G0W0@ωB97X-D3(BJ)//ωB97X-D3(BJ) gives gaseous GaH2Ph (name: dihydrido(phenyl)gallium) (remark: not checked against measurements) an ionisation energy of occupied level 8, counted from the highest, degenerate levels grouped of 15.0 eV, an ionisation energy of occupied level 9, counted from the highest, degenerate levels grouped of 15.0 eV, an ionisation energy of occupied level 10, counted from the highest, degenerate levels grouped of 15.6 eV, an ionisation energy of occupied level 11, counted from the highest, degenerate levels grouped of 17.3 eV, an ionisation energy of occupied level 12, counted from the highest, degenerate levels grouped of 19.5 eV and an ionisation energy of occupied level 13, counted from the highest, degenerate levels grouped of 23.3 eV.
G0W0@ωB97X-D3(BJ)//ωB97X-D3(BJ) predicts that gaseous GaMe2(iPr) (name: isopropyldimethylgallium) (remark: not checked against measurements) has an ionisation energy of occupied level 8, counted from the highest, degenerate levels grouped of 15.2 eV, an ionisation energy of occupied level 9, counted from the highest, degenerate levels grouped of 18.8 eV, an ionisation energy of occupied level 10, counted from the highest, degenerate levels grouped of 21.7 eV, an ionisation energy of occupied level 11, counted from the highest, degenerate levels grouped of 22.1 eV, an ionisation energy of occupied level 12, counted from the highest, degenerate levels grouped of 24.5 eV and an ionisation energy of occupied level 13, counted from the highest, degenerate levels grouped of 25.2 eV.
G0W0@ωB97X-D3(BJ)//ωB97X-D3(BJ) predicts that gaseous ZnEt(OEt) (name: ethoxo(ethyl)zinc) (remark: not checked against measurements) has an ionisation energy of occupied level 8, counted from the highest, degenerate levels grouped of 14.5 eV, an ionisation energy of occupied level 9, counted from the highest, degenerate levels grouped of 15.1 eV, an ionisation energy of occupied level 10, counted from the highest, degenerate levels grouped of 15.1 eV, an ionisation energy of occupied level 11, counted from the highest, degenerate levels grouped of 15.8 eV, an ionisation energy of occupied level 12, counted from the highest, degenerate levels grouped of 16.9 eV and an ionisation energy of occupied level 13, counted from the highest, degenerate levels grouped of 17.0 eV.
G0W0@ωB97X-D3(BJ)//ωB97X-D3(BJ) predicts that gaseous GaCl2(iPr-amd) (name: dichloro(N,N'-diisopropylacetamidinato)gallium) (remark: not checked against measurements) has an ionisation energy of occupied level 8, counted from the highest, degenerate levels grouped of 12.7 eV, an ionisation energy of occupied level 9, counted from the highest, degenerate levels grouped of 12.9 eV, an ionisation energy of occupied level 10, counted from the highest, degenerate levels grouped of 13.3 eV, an ionisation energy of occupied level 11, counted from the highest, degenerate levels grouped of 14.0 eV, an ionisation energy of occupied level 12, counted from the highest, degenerate levels grouped of 14.6 eV and an ionisation energy of occupied level 13, counted from the highest, degenerate levels grouped of 15.2 eV.
G0W0@ωB97X-D3(BJ)//ωB97X-D3(BJ) gives gaseous InMe2(nPr) (name: dimethyl(propyl)indium) (remark: not checked against measurements) an ionisation energy of occupied level 8, counted from the highest, degenerate levels grouped of 13.7 eV, an ionisation energy of occupied level 9, counted from the highest, degenerate levels grouped of 15.1 eV, an ionisation energy of occupied level 10, counted from the highest, degenerate levels grouped of 15.6 eV, an ionisation energy of occupied level 11, counted from the highest, degenerate levels grouped of 19.0 eV, an ionisation energy of occupied level 12, counted from the highest, degenerate levels grouped of 21.3 eV and an ionisation energy of occupied level 13, counted from the highest, degenerate levels grouped of 21.6 eV.
G0W0@ωB97X-D3(BJ)//ωB97X-D3(BJ) gives gaseous GaMe(OMe)2 (name: dimethoxo(methyl)gallium) (remark: not checked against measurements) an ionisation energy of occupied level 8, counted from the highest, degenerate levels grouped of 14.8 eV, an ionisation energy of occupied level 9, counted from the highest, degenerate levels grouped of 15.1 eV, an ionisation energy of occupied level 10, counted from the highest, degenerate levels grouped of 15.6 eV, an ionisation energy of occupied level 11, counted from the highest, degenerate levels grouped of 16.4 eV, an ionisation energy of occupied level 12, counted from the highest, degenerate levels grouped of 21.7 eV and an ionisation energy of occupied level 13, counted from the highest, degenerate levels grouped of 22.6 eV.
G0W0@ωB97X-D3(BJ)//ωB97X-D3(BJ) gives gaseous Mg(NEtMe)(OH) (name: (ethylmethylamido)(hydroxo)magnesium) (remark: not checked against measurements) an ionisation energy of occupied level 8, counted from the highest, degenerate levels grouped of 14.9 eV, an ionisation energy of occupied level 9, counted from the highest, degenerate levels grouped of 15.7 eV, an ionisation energy of occupied level 10, counted from the highest, degenerate levels grouped of 15.8 eV, an ionisation energy of occupied level 11, counted from the highest, degenerate levels grouped of 16.0 eV, an ionisation energy of occupied level 12, counted from the highest, degenerate levels grouped of 19.2 eV and an ionisation energy of occupied level 13, counted from the highest, degenerate levels grouped of 21.2 eV.